Simulation summary

Formula	Symmetry	System	Theory	Computed bandgap energy [eV]
ordered Ba$_{2}$Zn$_{0.5}$Cd$_{0.5}$	#65	-	HSE12s	0.00
In$_{2}$AlYF$_{8}$	#2	-	hybrid DFT (HSE06)	3.40
InB$_{4}$N$_{5}$	#44	-	r2SCAN+rVV10	2.30
Zr4N	Cmmm	-	hybrid DFT (HSE06)	0.00
HfSiCSn	#156	constrained to the GeSiCSn lattice	SCAN+rVV10	0.00
K2Li2ThO4	C2/m	-	hybrid DFT (HSE06)	4.54
ordered Y$_{3}$ZnAl$_{0.5}$In$_{1.5}$	#107	-	hybrid DFT (HSE06)	0.00
AuCOBr	#59	-	HSE06+D3	4.11